{"formula": "C", "sg": "Fd-3m", "case": "under a constant hydrostatic pressure of 8 GPa, in tension along [111], other stresses relaxed, stress and strain counted from the hydrostatic state", "xc": "RPBE", "σ_true at 1% tensile strain [GPa]": 11.6, "σ_true at 2.5% tensile strain [GPa]": 27.7, "σ_true at 5% tensile strain [GPa]": 50.6, "σ_true at 7.5% tensile strain [GPa]": 68.5, "σ_true at 10% tensile strain [GPa]": 81.1, "σ_true at 12.5% tensile strain [GPa]": 86.9}
{"formula": "orthorhombic TiSi2", "sg": "Fddd, no. 70", "case": "C54, lattice parameters b < a < c, under purely uniaxial tensile stress in the [001] direction", "xc": "GGA-PBEsol", "remark": "past the first instability in r2SCAN", "σ_true at 25% tensile strain [GPa]": 31.1, "σ_true at 27.5% tensile strain [GPa]": 28.9}
{"formula": "InP", "sg": "F-43m, no. 216", "case": "ordered Ga-for-In substitution (1 per 4 In sites), charge-neutral In3GaP4 cell with P-43m symmetry, under [111] uniaxial tensile stress, remaining stresses zero", "xc": "GGA-PBEsol", "σ_true at 14.4% tensile strain [GPa]": 12.3, "σ_true at 15% tensile strain [GPa]": 12.3, "σ_true at 15.6% tensile strain [GPa]": 12.2, "σ_true at 16.2% tensile strain [GPa]": 11.3, "σ_true at 17.5% tensile strain [GPa]": 10.6}
{"formula": "Si", "sg": "Fd-3m, no. 227", "case": "ordered Ge-for-Si substitution (1 per 2 Si sites), charge-neutral SiGe cell with F-43m symmetry, under [111] uniaxial tensile stress, remaining stresses zero", "xc": "RPBE", "σ_true at 15% tensile strain [GPa]": 14.2, "σ_true at 17.5% tensile strain [GPa]": 14.4, "σ_true at 20% tensile strain [GPa]": 14.1}